Calculated properties

## Na2MnSnCl6 in R3
HSE results
remark: without LO-TO splitting
highest optical phonon frequency at Γ: 246 cm^-1

## HfSnO$_{4}$ in I4$_{1}$/amd, no. 141
GGA-PBEsol results
remark: without LO-TO splitting
highest optical phonon frequency at Γ: 835 cm^-1

## delta-Al$_{3}$Ni$_{2}$ in P$\bar{3}$m1, no. 164, under uniaxial strain of -3% in the [11$\bar{2}$0] direction, other dimensions fixed
HISS results
remark: without LO-TO splitting
highest optical phonon frequency at Γ: 406 cm^-1

## GaAl$_{2}$N$_{3}$ in I4/mmm, no. 139, (001)-plane biaxial strain: -0.8%
r²SCAN results
remark: without LO-TO splitting
highest optical phonon frequency at Γ: 741 cm^-1

## Pt3Au2 in R-3m, +3% shear strain between [11-20] and [0001]
GGA-PBEsol results
remark: without LO-TO splitting
highest optical phonon frequency at Γ: 175 cm^-1

## chalcopyrite CuBSe$_{2}$ in I$\bar{4}$2d, no. 122, +1.5% uniaxial deformation along [110]
GGA-PBEsol results
remark: without LO-TO splitting
highest optical phonon frequency at Γ: 585 cm^-1

## ordered In$_{0.4}$Al$_{0.6}$P in I$\bar{4}$m2, no. 119, under 1 GPa
GGA-PBEsol results
remark: without LO-TO splitting
highest optical phonon frequency at Γ: 452 cm^-1

## Zr$_{6}$PtPd in Pm$\bar{3}$, no. 200
GGA-PBEsol results
remark: without LO-TO splitting
highest optical phonon frequency at Γ: 240 cm^-1

## Na2AgCl3 in Immm, -2% biaxial strain in the (001) plane
PBEsol+D3(BJ) results
remark: without LO-TO splitting
highest optical phonon frequency at Γ: 271 cm^-1

## YSbO3 in R3m, at 1.5 GPa
r²SCAN results
remark: without LO-TO splitting
highest optical phonon frequency at Γ: 684 cm^-1

## K$_{2}$RbScI$_{6}$ in R3, no. 146, same cell size and shape as K$_{2}$RbYI$_{6}$
GGA-PBEsol results
remark: without LO-TO splitting
highest optical phonon frequency at Γ: 195 cm^-1

## BaPdInAl$_{2}$ in I4mm, no. 107
HSE results
remark: without LO-TO splitting
highest optical phonon frequency at Γ: 234 cm^-1

## HfSnPt$_{2}$Se$_{8}$ in P2/m, no. 10, +2.4% uniaxial deformation along [100]
rVV10 results
remark: without LO-TO splitting
highest optical phonon frequency at Γ: 214 cm^-1

## SrZnAs in C2/m
r²SCAN results
remark: without LO-TO splitting
highest optical phonon frequency at Γ: 194 cm^-1

## HfZn$_{7}$ in Fm$\bar{3}$m, no. 225
HSE results
remark: without LO-TO splitting
highest optical phonon frequency at Γ: 196 cm^-1

## CuMnAs in P4/nmm, no. 129, (001)-plane biaxial strain: -2%
r²SCAN results
remark: not the ground state; doubtful: it relaxed to a cell whose proportions differ from the given one's by over 8%; without LO-TO splitting
highest optical phonon frequency at Γ: 211 cm^-1